Task: estimate the RPBE on rescaled rev-vdW-DF2 geometries result for B substituting for one Sc atom at a depth of 2.6 Å in Sc-terminated ScSi(010) (axes c < a < b, B relaxes off the site) (remark: the same calculation in rev-vdW-DF2 missed its lab check on pure metals; metastable, as a structure with a displaced host atom lies over 1 eV lower; reference state: run without spin, though it may be magnetic).
Answer: E_segr from a like site at 4.8 Å depth to this site (negative if exothermic) 0.15 eV

Task: estimate the PBEsol (partly with r²SCAN force constants) + T-matrix and Boltzmann transport result for a Sn-for-Si substitution in β-silicon nitride (charge q = 0, n_def = 1×10²⁰ cm⁻³) (remark: the same calculation in r2SCAN missed its lab check; this method makes the pure crystal's conductivity far too high).
Answer: ⟨τ_ph-def⁻¹⟩ at 2 THz (IFC perturbation only) 0.59 ns⁻¹, ⟨τ_ph-def⁻¹⟩ at 3 THz (IFC perturbation only) 6.3 ns⁻¹, ⟨τ_ph-def⁻¹⟩ at 4 THz (IFC perturbation only) 11 ns⁻¹, ⟨τ_ph-def⁻¹⟩ at 6 THz (IFC perturbation only) 110 ns⁻¹, ⟨τ_ph-def⁻¹⟩ at 8 THz (IFC perturbation only) 120 ns⁻¹ and ⟨τ_ph-def⁻¹⟩ at 12 THz (IFC perturbation only) 80 ns⁻¹

Q: What does HSE06 on r²SCAN geometries give for an In atom (bonded to 5 O at 2.03 to 2.39 Å) in amorphous In-Ga oxide (In:Ga = 2:1) (defect-free, quenched sample 1) (remark: such values missed their lab check, which had only other elements; a learned potential made the glass)?
A: The QCC C_Q for In-115 is -199 MHz.

Task: estimate the r²SCAN+rVV10 result for bis(2,4-dimethylpentadienyl)ruthenium adsorbed on bare Ru(0001) slab (A = 1.01 nm² per cell) (remark: crowded by its periodic images; the adsorbed molecule has a nearly broken bond).
Answer: supercell dipole moment change due to adsorption, positive when the positive end points to the vacuum 1.09 e Å, ΔΦ -2.00 eV, zero-point vibrational energy correction to E_ads -0.29 eV and entropy change upon adsorption within the harmonic approximation, T = 250 °C, p = 1 bar -225 J/(mol K)

Q: What does LAK on r²SCAN geometries give for Si3Ge (P-4m2) at a substitutional C doping level of 1.5×10²¹/cm³ (4.17% of Si positions) (ordered alloy, periodic array of neutral dopants, site beside 4 Si, at the undoped r2SCAN lattice, site symmetry -42m, no spin-orbit coupling) (remark: not checked against measurements; another form is close in energy, and other methods may prefer it)?
A: The ΔE_V on doping (host-core aligned) is 0.006 eV, the Bloch character retained by the valence band edge is 94 %, the atom-projected weight of C at the valence band edge E_V is 2.5 %, the ΔE_CBM (doped minus undoped, host cores aligned) is -0.038 eV, the spectral weight retained by the conduction band edge is 98 % and the atom-projected weight of C at the conduction band edge E_C is 0.0 %.

Task: estimate the r²SCAN result for a Zn atom (bonded to 4 O; 3.66 Å from the defect) at an O vacancy (charge +2; the missing O was bonded to 2 Ga and 1 Zn; nearest metals Ga at 2.1 Å, Zn at 2.2 Å, Ga at 2.6 Å, Zn at 3.0 Å and In at 3.2 Å) in am-InGaZnO4 (remark: such values missed their lab check; a learned potential made the glass).
Answer: ⁶⁷Zn C_Q -19.7 MHz and electric field gradient asymmetry parameter 0.82

Task: estimate the r²SCAN+rVV10 result for an M-phase (P21/c) ZrO2 (010) film with 6 layers of metal ions and vacuum on both sides (under +3% biaxial strain, clean surfaces) (remark: not checked against measurements).
Answer: mean bond length in cation plane 1 from each surface, averaged over both sides 2.120 Å, mean bond length in cation plane 2 from each surface, averaged over both sides 2.165 Å and mean bond length in cation plane 3 from each surface, averaged over both sides 2.154 Å

Q: What does HISS + one-dimensional multiphonon theory with HSE06 coupling give for a missing O atom in corundum (alumina) (spin state with total moment 1 μB for defect charge +1 and 0 μB for defect charge 0) (remark: other routes probably dominate; such values missed their lab check badly, and real capture can be far faster)?
A: The σ_n (direct multiphonon, 300 K, q = +1) is 5e-23 cm².

Task: estimate the r²SCAN with HSE06 band edges result for a Ru-for-Sc substitution in ScAl7N8 (Cm, no. 8) (alloy with ordered site occupancies) (remark: less sure for a partly filled d or f shell; an unsure finite-size correction; the host's gap may be too narrow).
Answer: (3+/2+) defect level above the top of the valence band 0.60 eV and (3+/2+) defect level below the bottom of the conduction band 4.74 eV

Q: What does rev-vdW-DF2 give for TiN(111) with 1 ML O on the next N sites, H on 1/3 of the O, and adsorbed NF3 (coverage 1.08 × 10¹⁴ cm⁻², molecular state) (remark: not checked against measurements; an idealized termination; at best metastable, as a reacted form is lower in r2SCAN+rVV10)?
A: The E_ads (negative for stable adsorption) is -0.20 eV.

Q: What does PBE0-D3(BJ)//ωB97X-D3(BJ) give for the pre-reaction complex of the gas-phase protolysis SnCl4 + N2H4 → Sn(NH2NH)Cl3 + HCl (2S+1 = 1) (remark: not checked against measurements)?
A: The ΔH_298 with respect to the isolated reactants is -76.5 kJ/mol.

Q: What does transition-state theory on ωB97M-V//r²SCAN+rVV10 give for the reaction Cl* + H* → HCl(g) (recombinative desorption; both atoms leave one Si atom) with both atoms from the first of two neighbouring top atoms that aren't dimerised (SiH-Cl and SiH-H) on otherwise H-covered Si(001)-2×1 under +3.0% in-plane strain (A = 2.51 nm² per surface cell) (remark: r2SCAN+rVV10 missed its lab check on barriers)?
A: The log10[k(400 °C)/s⁻¹] is -8.1, the log10[k(600 °C)/s⁻¹] is -3.0, the log10[k(800 °C)/s⁻¹] is 0.2 and the log10[k(1000 °C)/s⁻¹] is 2.3.

Q: What does RPBE give for oxygen interstitial at the 40.5° asymmetric Σ23 grain boundary (5 -14 3)/(-5 -13 6) in body-centered cubic molybdenum (site ranked 36 of 86 by stability with a machine-learned interatomic potential (1 = most stable), 0.66 solute atoms/nm²) (remark: not checked against measurements)?
A: The segregation energy relative to the most stable bulk Mo site (negative = bound) is -1.66 eV.

Task: estimate the rev-vdW-DF2 with HSE06 band edges result for a Ti interstitial defect in InAl7N8 (Cm, no. 8) (chemically ordered alloy, elemental reservoirs (Δμ_i = 0 for all species)) (remark: a lower state may be missing; an unsure finite-size correction; not checked against measurements).
Answer: formation energy (E_F = E_g/2) 3.91 eV and q minimizing the formation energy E_f(q) at E_F = E_g/2 above the VBM 3 e

Q: What does HSE06 give for wurtzite-type GaN with scandium on 41.7% of the cation sites, filling adjoining basal planes sequentially (variable-cell relaxation to zero stress, Ga28Sc20N48 supercell, single-domain state) (remark: the same calculation in r2SCAN+rVV10 missed its lab check)?
A: The 33 component of the piezoelectric strain tensor d is 6.4 pm/V, the 31 component of the piezoelectric strain tensor d is -2.7 pm/V, the 15 component of the piezoelectric strain tensor d is -4.7 pm/V and the effective thin-film piezoelectric constant d33,f, clamped in plane, along c is 4.03 pm/V.

Task: estimate the HSE06 on r²SCAN geometries result for an In atom (neighbours O at 2.08, 2.10, 2.23, 2.30, 2.33 and 2.52 Å; nearest metal Zn at 3.13 Å; 3.67 Å from the defect) at an O vacancy (charge +1; the missing O was bonded to 2 In and 2 Zn; nearest metals In at 2.3 Å, In at 2.3 Å, Zn at 2.7 Å, Zn at 3.1 Å and In at 3.7 Å) in amorphous 2:1:2 indium-gallium-zinc oxide (remark: not checked against measurements; a learned potential made the glass; it may ionize in a larger cell; this method's Ga and In couplings were 30 to 70% too small in two measured radicals; the isotropic part lacks core polarization; this form is never the stable one in HSE06).
Answer: ¹¹⁵In hyperfine tensor average (A_xx + A_yy + A_zz)/3 196 MHz, principal ¹¹⁵In hyperfine coupling constant of least magnitude 194 MHz, A_mid(¹¹⁵In) (hyperfine principal value of intermediate magnitude) 195 MHz and largest-magnitude principal value of the ¹¹⁵In hyperfine tensor 199 MHz

Q: What does r²SCAN on r²SCAN+rVV10 geometries give for a surface Rh atom (bonded to H and 9 Rh, and to Si of the adsorbate; 0.1 Å above the adsorbate-free surface's top heavy atom; one of 3 alike) beside reacted SiH3Cl (split into ClSi (on Rh) and 3 × H (on Rh)) on Rh(111) (clean surface) (at a coverage of 1.01/nm²) (remark: other products may be lower)?
A: The ground-state QTAIM charge of Rh is -0.32 e and the final-state Bader charge of Rh, including the core-hole charge is -0.36 e.

Q: What does rev-vdW-DF2 give for an ordered monolayer of the thiol C4H10S (R-SH → RS* + H*, R = butyl, H* on a surface anion) on HfO2(001) (monoclinic, clean surface) (2.53 molecules/nm², 2 per cell) (remark: this kind of calculation missed its lab check; such tilts were far too large)?
A: The mean chain tilt from the substrate normal is 52.5 degrees.

Task: estimate the r²SCAN+rVV10 result for one N2 molecule in low-density amorphous SiO2 (at rest in the lowest-energy site of one cell, centered 3.19 Å from the nearest atom of the pristine glass, shortest contact N–O 3.18 Å) (remark: the glass is a bond-switching model).
Answer: rigid-host harmonic ω_max of the guest 2490 1/cm, ω_harm of the guest (2nd highest mode, fixed host) 100 1/cm, guest harm. vib. freq. (3rd highest, glass fixed) 80 1/cm, 4th highest harmonic vibrational wavenumber of the guest in the rigid glass 70 1/cm and 5th highest harmonic vibrational wavenumber of the guest in the rigid glass 30 1/cm

Q: What does CCSD(T)//ωB97X-D3(BJ) give for gas-phase dissociative attachment (e + SeO2(OH)2 → OH + SeO2(OH)⁻) (remark: not checked against measurements)?
A: The thermochemical threshold at 0 K is -1.02 eV.

Task: estimate the LAK result for BaAl2Ge2 (I4/mmm, no. 139) (DFT-r2SCAN optimised crystal structure).
Answer: ⟨v_F⟩ 5.15 ×10⁵ m/s

Q: What does PBEsol on HSE06 geometries give for the vacancy–H complex (v_Al–H_i) in wurtzite aluminum nitride (P6_3mc, no. 186) (charge -1, spin 1/2, about Cs symmetry, nucleus: Al with 4 N at 1.87 to 1.90 Å, 1.87 Å from the atom with the most spin)?
A: The e²qQ/h of ²⁷Al is 3.75 MHz and the Voronoi spin population of the atom is 0.003 electrons.

Q: What does RPBE on rescaled rev-vdW-DF2 geometries give for substitutional Ru at a lattice site 4.6 Å below the stepped Ir(211) surface (remark: the same calculation in rev-vdW-DF2 missed its lab check on pure metals)?
A: The E_sub (Ru replacing Ir, solid Ru and Ir as references) is -0.17 eV.

Q: What does transition-state theory on rev-vdW-DF2//r²SCAN+rVV10 give for the reaction HfCp(NMe2)3 → Hf(C5H5)(NMe2)2* + NMe2* (HfCp(NMe2)3 = (cyclopentadienyl)tris(dimethylamido)hafnium) at a full inhibitor layer of acetic acid (bound by AcOH → C2H3O2* + ½ H2; 7.4 per nm²), less one molecule per cell, on bare W(110) slab (surface cell area 1.48 nm², p = 10 Pa) (remark: not checked against measurements; from a constrained structure, not a true saddle; the final products' energy is unknown; the inhibitors move aside, over an unknown barrier; with estimated vibrations)?
A: The lg(r_net / s⁻¹) per site, competing pathways excluded, T = 150 °C is -65.2, the lg(r_net / s⁻¹) per site, competing pathways excluded, T = 250 °C is -54.1 and the lg(r_net / s⁻¹) per site, competing pathways excluded, T = 350 °C is -46.5.